Simulation summary

- YV5Co3 (space group Pmm2): r2SCAN energy by which FM order is favored over the best competing order -15 meV per magnetic atom
- NbCo2 (space group I4/mmm): r2SCAN+rVV10 energy by which FM order is favored over the best competing order -7.9 meV per magnetic atom
- triclinic Mo19O49 (space group No. 1): r2SCAN+U (remark: the magnetic order is undecided) energy by which FM order is favored over the best competing order -15 meV per magnetic atom
- monoclinic Mn2F5 (space group No. 12): r2SCAN+U energy by which FM order is favored over the best competing order -8 meV per magnetic atom